Relaxed structures from a DFT study of an extra Br atom in amorphous W2N

They can include metastable forms, forms that only their symmetry keeps from distorting, and reference structures, such as a clean host or a free molecule. Many lattices were held, and may come from another functional. Learned potentials proposed many of the starting structures, and made any amorphous part.

A cell of the glass after its guest was taken out (36 N and 72 W atoms), relaxed in r2SCAN:
108
Lattice="11.3429 0.0958 0.1849 0.0939 11.2047 -0.1757 0.1806 -0.1729 11.2109" pbc="T T T"
N 8.967 7.427 0.15
W 10.485 6.08 0.312
W 10.34 2.815 0.413
W 7.524 5.946 0.364
W 5.492 8.94 0.399
W 2.05 6.321 0.63
W 0.822 8.769 0.59
W 1.759 2.004 0.695
W 11.182 0.203 0.817
W 3.494 4.001 0.824
W 4.903 6.402 0.942
N 9.221 0.945 0.962
W 7.709 2.573 1.081
N 10.367 9.612 1.134
W 4.735 1.452 1.185
N 6.702 0.866 1.345
N 4.134 10.606 1.532
W 8.696 8.39 1.823
W 0.836 4.312 1.891
W 3.414 8.59 1.951
N 9.415 3.235 2.185
N 1.639 7.654 2.167
W 6.012 4.272 2.426
W 2.186 11.068 2.366
W 8.848 5.179 2.508
W 8.173 0.409 2.83
W 11.216 6.919 2.771
N 4.325 6.948 2.918
W 6.49 7.451 2.946
W 3.244 2.542 3.021
W 10.639 10.319 2.993
W 11.388 2.145 3.109
W 3.154 5.325 3.084
N 9.964 8.378 3.329
N 6.607 11.049 3.445
W 4.882 10.264 3.473
N 1.097 5.575 3.663
N 7.281 5.799 3.753
N 0.915 10.053 3.792
N 1.833 1.336 3.934
W 8.296 2.911 3.897
N 6.371 3.501 4.37
W 8.899 7.057 4.44
N 9.099 10.673 4.364
N 2.704 3.952 4.514
N 5.791 8.699 4.477
W 6.071 1.446 4.697
N 10.345 3 4.68
W 10.759 4.955 4.683
W 2.314 9.386 4.811
W 4.332 7.362 4.945
W 3.232 0.558 5.29
W 9.866 1.09 5.32
W 1.061 2.775 5.277
W 4.508 3.66 5.315
N 2.366 7.5 5.334
N 7.979 1.877 5.697
W 6.893 5.136 5.716
W 2.146 5.528 5.721
N 10.069 7.694 5.985
W 9.068 9.509 5.96
N 0.309 1.119 6.158
W 5.072 9.929 6.191
N 3.066 2.381 6.266
W 6.688 7.888 6.302
N 7.195 9.971 6.399
N 9.894 5.054 6.484
W 8.682 3.36 6.913
N 10.664 10.182 6.918
W 1.252 10.687 6.874
W 4.672 5.775 7.035
W 7.301 0.743 7.235
W 4.769 1.555 7.175
W 2.8 8.022 7.323
W 0.161 4.656 7.409
N 1.184 6.561 7.351
W 8.862 6.683 7.38
W 11.276 8.29 7.436
W 10.672 2.091 7.834
W 2.919 3.607 7.847
N 7.722 4.993 7.877
W 6.132 3.555 8.175
W 3.415 10.91 8.239
N 0.989 3.03 8.414
W 7.612 9.442 8.399
N 4.374 7.042 8.689
W 5.135 8.976 8.795
W 10.235 10.759 8.839
W 6.618 6.48 8.867
W 1.122 6.706 9.406
W 1.244 9.541 9.395
W 5.901 0.619 9.485
W 1.225 1.181 9.492
W 8.297 1.924 9.517
W 9.825 7.782 9.499
W 8.791 4.506 9.622
W 3.975 5.178 9.672
N 10.357 1.53 9.759
W 3.847 2.217 9.889
N 9.043 9.508 9.946
N 6.416 9.952 10.073
W 1.345 4.065 10.182
N 10.629 4.201 10.367
W 3.379 7.872 10.366
W 6.081 3.727 10.75
N 6.48 7.181 10.78
W 3.122 10.667 10.957
W 8.07 10.93 10.951

A cell of the glass after its guest was taken out (36 N and 72 W atoms), relaxed in r2SCAN:
108
Lattice="11.3429 0.0958 0.1849 0.0939 11.2047 -0.1757 0.1806 -0.1729 11.2109" pbc="T T T"
N 9.083 7.534 0.126
W 5.326 9.377 0.16
W 10.548 6.139 0.323
W 7.595 6.155 0.442
W 10.253 3 0.468
W 0.798 8.803 0.492
W 11.024 0.299 0.648
W 1.717 2.074 0.655
W 2.136 6.401 0.656
W 3.577 4.014 0.812
W 4.925 6.596 0.759
W 4.753 1.382 1.097
N 10.417 9.644 1.158
W 7.622 2.139 1.269
N 7.197 9.541 1.303
N 3.883 10.632 1.301
N 8.986 0.515 1.384
W 0.925 4.386 1.866
W 8.801 8.38 1.9
W 3.328 8.682 1.975
N 1.575 7.809 2.111
N 9.296 2.993 2.273
W 9.089 5.068 2.332
W 1.989 11.172 2.284
W 5.984 4.445 2.647
W 6.248 8.21 2.613
W 7.615 11.04 2.696
N 5.206 6.345 2.837
W 11.243 6.944 2.797
W 3.096 2.532 3.01
W 10.514 10.487 2.962
W 11.319 2.281 3.075
W 3.328 5.362 3.06
W 4.685 10.888 3.123
N 10.067 8.441 3.444
N 1.195 5.635 3.604
N 0.806 10.078 3.702
N 1.654 1.381 3.93
N 7.819 5.28 3.88
W 8.22 2.994 4.036
N 9.007 10.771 4.306
N 6.32 10.923 4.269
N 6.231 3.42 4.414
W 8.959 6.977 4.424
N 2.692 3.989 4.479
W 10.852 4.951 4.616
N 5.977 8.433 4.574
W 2.387 9.475 4.595
N 10.352 2.977 4.748
W 4.355 7.284 4.671
W 6.112 1.486 5.157
N 2.42 7.599 5.201
W 3.157 0.68 5.254
W 1.043 2.864 5.333
W 4.436 3.697 5.375
W 9.815 1.121 5.451
W 6.874 5.093 5.605
W 2.151 5.641 5.638
W 9.028 9.422 5.827
W 5.217 9.974 5.776
N 8.005 1.952 5.857
N 10.04 7.645 5.995
N 0.253 1.273 6.26
N 3.051 2.421 6.339
W 6.709 7.741 6.331
N 9.887 5.066 6.43
N 7.249 9.921 6.493
N 10.608 10.29 6.694
W 1.174 10.79 6.827
W 8.644 3.501 6.992
W 4.613 5.844 6.961
N 1.124 6.645 7.216
W 2.779 8.095 7.168
W 4.699 1.567 7.336
W 11.273 8.381 7.335
W 7.457 0.734 7.439
W 0.177 4.685 7.361
W 8.888 6.662 7.438
W 2.903 3.719 7.854
W 10.592 2.135 8.007
W 3.476 10.646 7.952
N 7.753 5.023 8.129
W 6.151 3.61 8.295
N 0.975 3.088 8.399
W 7.849 9.278 8.377
W 5.237 8.864 8.503
N 4.313 7.044 8.634
W 10.106 10.826 8.705
W 6.508 6.387 9.045
W 1.19 6.711 9.277
W 1.238 9.584 9.285
W 1.217 1.189 9.434
W 9.985 7.914 9.531
W 5.961 0.726 9.739
W 8.339 1.933 9.72
W 4.049 5.219 9.686
N 6.447 9.913 9.7
W 8.785 4.544 9.77
W 3.84 2.308 9.917
N 9.119 9.619 10.025
N 10.394 1.362 10.102
W 1.365 4.152 10.171
W 3.333 8.029 10.2
N 10.69 4.293 10.349
N 6.51 7.408 10.795
W 3.028 10.795 10.764
W 6.206 3.739 10.968
W 7.899 10.753 11.092

A cell of the glass after its guest was taken out (36 N and 72 W atoms), relaxed in r2SCAN:
108
Lattice="11.3429 0.0958 0.1849 0.0939 11.2047 -0.1757 0.1806 -0.1729 11.2109" pbc="T T T"
N 9.092 7.539 0.158
W 5.359 9.24 0.193
W 10.548 6.113 0.306
W 7.64 6.112 0.432
W 11.06 0.3 0.522
W 10.315 3.052 0.537
W 0.827 8.824 0.521
W 1.794 2.002 0.611
W 2.103 6.345 0.675
W 3.621 3.99 0.81
W 4.987 6.504 0.814
N 10.434 9.661 1.104
W 4.755 1.128 1.296
N 7.24 9.426 1.321
N 4.023 10.446 1.5
N 8.855 0.447 1.564
W 7.572 2.057 1.576
W 0.957 4.335 1.875
W 8.846 8.315 1.945
W 3.322 8.491 1.98
N 1.518 7.792 2.127
N 9.335 2.932 2.323
W 9.201 5.061 2.295
W 2.121 11.094 2.252
W 6.168 4.525 2.562
W 6.379 8.145 2.792
W 10.485 10.616 2.826
W 7.589 10.82 2.778
N 5.247 6.366 2.919
W 11.231 6.915 2.868
W 11.369 2.216 3.044
W 3.056 2.587 3.016
W 3.35 5.458 3.043
N 10.09 8.471 3.521
W 5.702 1.709 3.647
N 1.231 5.616 3.592
N 0.757 10.126 3.572
W 4.701 10.281 3.574
N 7.821 5.227 3.786
N 1.734 1.32 3.908
W 8.209 3.155 4.094
N 9.09 10.962 4.229
N 6.19 3.505 4.426
W 8.899 6.919 4.376
N 6.27 0.019 4.478
N 2.789 4.031 4.485
W 4.152 7.443 4.59
N 10.41 2.95 4.728
W 10.924 4.898 4.664
N 5.649 8.781 4.687
W 2.115 9.491 4.695
W 3.13 0.536 5.301
W 1.125 2.834 5.31
N 2.318 7.626 5.29
W 8.986 9.335 5.437
W 9.835 1.215 5.519
W 4.454 3.647 5.458
W 6.777 5.174 5.503
W 2.125 5.623 5.658
N 8.053 2.074 5.774
N 10.004 7.592 5.916
W 6.635 7.702 6.111
W 5.835 10.48 6.218
N 0.251 1.324 6.34
N 3.01 2.388 6.298
N 9.94 5.106 6.432
N 7.837 10.54 6.516
N 10.452 10.28 6.759
W 8.591 3.642 6.926
W 1.081 10.798 6.867
W 4.572 5.973 6.979
W 4.69 1.583 7.202
W 8.803 6.625 7.34
N 1.016 6.669 7.25
W 2.645 8.027 7.304
W 11.064 8.398 7.336
W 0.196 4.709 7.37
W 7.665 1.132 7.56
W 2.919 3.662 7.864
W 3.467 10.638 7.907
W 10.52 2.167 8.065
W 7.738 9.368 8.142
N 7.751 5.013 8.198
W 6.14 3.631 8.265
N 0.974 3.07 8.391
W 5.209 8.85 8.512
N 4.282 7.024 8.695
W 10.046 10.82 8.844
W 6.546 6.416 9.002
W 1.113 6.808 9.333
W 1.192 9.568 9.29
W 1.284 1.179 9.382
W 5.892 0.521 9.455
W 9.768 7.817 9.479
W 4.048 5.186 9.716
N 6.471 9.808 9.737
W 8.838 4.541 9.785
W 3.915 2.23 9.871
N 8.94 9.558 9.931
W 8.317 1.922 9.992
N 10.423 1.414 10.129
W 1.423 4.109 10.168
N 10.751 4.285 10.349
W 3.358 7.938 10.281
W 3.1 10.684 10.726
N 6.53 7.323 10.812
W 6.241 3.543 10.993
W 7.81 10.789 11.073

A cell of the glass after its guest was taken out (36 N and 72 W atoms), relaxed in r2SCAN:
108
Lattice="11.3429 0.0958 0.1849 0.0939 11.2047 -0.1757 0.1806 -0.1729 11.2109" pbc="T T T"
N 9.077 7.575 0.188
W 5.306 9.229 0.17
W 10.527 6.116 0.293
W 7.633 6.153 0.442
W 10.332 3.008 0.511
W 0.853 8.815 0.517
W 11.04 0.298 0.553
W 1.74 1.996 0.615
W 2.102 6.337 0.656
W 3.58 3.984 0.818
W 4.988 6.519 0.856
W 4.612 1.222 0.98
N 10.459 9.637 1.114
N 8.907 0.458 1.456
W 7.669 2.206 1.47
N 4.09 10.418 1.551
N 6.42 0.631 1.746
W 0.956 4.323 1.865
W 3.336 8.44 2.009
W 8.835 8.417 1.966
N 1.516 7.773 2.116
N 9.398 2.924 2.334
W 9.219 5.024 2.294
W 2.155 11.064 2.252
W 6.159 4.453 2.53
W 7.722 10.685 2.734
W 10.582 10.592 2.842
N 5.243 6.3 2.935
W 11.225 6.878 2.861
W 3.109 2.549 3.023
W 6.481 7.972 3.03
W 11.395 2.188 3.066
W 3.33 5.418 3.063
W 5.71 1.656 3.54
N 10.085 8.418 3.505
N 1.239 5.607 3.598
N 0.814 10.069 3.605
W 4.688 10.115 3.643
N 7.798 5.166 3.762
N 1.77 1.289 3.909
W 8.233 3.099 4.092
N 9.146 10.963 4.2
N 6.356 11.164 4.191
N 6.198 3.375 4.398
W 8.89 6.86 4.358
N 2.785 3.988 4.489
W 10.927 4.876 4.649
W 4.177 7.392 4.619
N 10.407 2.924 4.742
N 5.667 8.78 4.805
W 2.159 9.447 4.752
W 3.148 0.517 5.296
W 1.125 2.811 5.292
N 2.355 7.577 5.325
W 8.99 9.299 5.384
W 4.47 3.581 5.452
W 6.777 5.078 5.494
W 9.883 1.177 5.551
W 2.175 5.583 5.692
N 8.088 2.029 5.772
N 9.99 7.565 5.899
W 6.66 7.633 6.137
W 5.821 10.539 6.232
N 2.997 2.36 6.303
N 0.289 1.319 6.361
N 9.947 5.076 6.427
N 7.836 10.476 6.473
N 10.449 10.271 6.717
W 8.607 3.607 6.928
W 1.08 10.77 6.875
W 4.604 5.94 6.988
W 4.67 1.549 7.235
N 0.984 6.636 7.243
W 8.802 6.605 7.334
W 11.049 8.379 7.326
W 0.195 4.689 7.38
W 2.614 7.986 7.36
W 7.665 1.081 7.522
W 2.915 3.648 7.857
W 3.451 10.521 7.894
W 10.523 2.145 8.089
W 7.769 9.369 8.148
W 6.133 3.637 8.205
N 7.777 4.993 8.2
N 0.981 3.049 8.397
W 5.252 8.808 8.426
N 4.393 6.98 8.738
W 10.049 10.813 8.785
W 6.567 6.387 9.032
W 1.094 6.823 9.345
W 1.169 9.565 9.292
W 5.859 0.483 9.407
W 1.346 1.197 9.362
W 9.747 7.823 9.48
W 4.028 5.202 9.73
N 6.45 9.79 9.735
W 8.827 4.529 9.802
W 3.904 2.261 9.87
W 8.25 1.9 9.972
N 8.934 9.588 9.952
N 10.318 1.372 10.15
W 1.416 4.109 10.166
W 3.399 7.971 10.266
N 10.737 4.269 10.351
N 6.521 7.35 10.844
W 3.09 10.689 10.758
W 6.212 3.686 10.952
W 7.805 10.795 11.085
